Simulation summary

formula, space group, theory, remark, formation enthalpy [eV atom⁻¹]
Rh3Ag, Cmmm, HSE06, doubtful: it includes the strain energy of another functional's geometry, 0.27
CaAs2, "Cmcm, #63", PBEsol, -, -0.73